Formula, Space group, System, Theory, Calculated band gap [eV]
As2In7P5, C2, "C2 ordering, 43% unlike pairs", r2SCAN, 0.7
MgBe2P2, P-3m1, -, HSE06@PBE, 1.3